DFT results

1. FrAu3Se2 (space group P-3m1), I substituting for Se, 1 in 12: HSE06 calculated widest gap near the Fermi level 1.687 eV, calculated gap between filled and empty levels 0.000 eV
2. monoclinic Cs2PbZn2S4 (space group C2/m), (010) slab, film 6.1 angstroms in thickness: PBEsol+D3(BJ) (remark: doubtful: it includes the strain energy of another functional's geometry) surface energy 0.72 J/m2
3. orthorhombic MgZnRhO4 (space group Imma), B dopant on a Zn site, substitution level 1/4: r²SCAN density of states within about 0.4 eV of the Fermi level 0.240 states/eV per atom, spin polarisation near the Fermi level -55.35 %, net spin moment of the cell 2.989 μB, largest spin moment on one atom 0.513 μB
4. tetragonal YbCuAs2 (space group P4/nmm), (100) slab, film 7.8 angstroms in thickness: GGA-PBEsol density of states within about 0.2 eV of the Fermi level 1.483 states/eV per atom